First-principles data

bulk ZnTe (F-43m) in which Br substitutes for 6.25% of the Te (N_Br = 1.1×10²¹ cm⁻³), without spin-orbit coupling, r2SCAN+rVV10 cell size and shape kept as before doping, periodically spaced neutral dopants | LAK on r2SCAN geometries (remark: not checked against measurements) | shift with doping of the lowest-lying state of the split conduction band minimum (CBM) -0.315 eV | spectral weight carried by the lowest level arising from the conduction-band-edge splitting 86 % | ΔEC on doping, 2nd-lowest sublevel of the split edge 0.442 eV | spectral weight of the second-lowest level formed by splitting of the conduction band edge Ec 9 %
AlAs (F-43m) with S on 1.56% of the As sites (3.4×10²⁰ cm⁻³), periodic array of neutral dopants, at the undoped r2SCAN lattice, no spin-orbit coupling | LAK on r2SCAN geometries (remark: not checked against measurements) | shift with doping of the lowest-lying state of the split conduction band minimum (CBM) -0.072 eV | spectral weight carried by the lowest level arising from the conduction-band-edge splitting 31 % | ΔEC on doping, 2nd-lowest sublevel of the split edge -0.011 eV | spectral weight of the second-lowest level formed by splitting of the conduction band edge Ec 66 %
In₂O₃:Te (Ia-3, [Te] = 9.5×10²⁰ cm⁻³, 3.12% of In sites), uncharged dopants in a regular array, each next to 6 oxygen atoms, r2SCAN lattice as before doping, point symmetry 3 at the dopant, SOC ignored | TASK on r2SCAN geometries (remark: not checked against measurements; another form is close in energy, and other methods may prefer it) | shift with doping of the lowest-lying state of the split conduction band minimum (CBM) -1.732 eV | spectral weight carried by the lowest level arising from the conduction-band-edge splitting 19 % | ΔEC on doping, 2nd-lowest sublevel of the split edge 0.225 eV | spectral weight of the second-lowest level formed by splitting of the conduction band edge Ec 78 %
As-doped diamond (Fd-3m) with [As] = 2.8×10²¹ cm⁻³ (1.56 at.% on C sites), regularly spaced neutral dopants, constrained to the pristine r2SCAN cell, no SO coupling | LAK on r2SCAN geometries (remark: not checked against measurements) | shift with doping of the lowest-lying state of the split conduction band minimum (CBM) -0.331 eV | spectral weight carried by the lowest level arising from the conduction-band-edge splitting 51 % | ΔEC on doping, 2nd-lowest sublevel of the split edge -0.100 eV | spectral weight of the second-lowest level formed by splitting of the conduction band edge Ec 47 %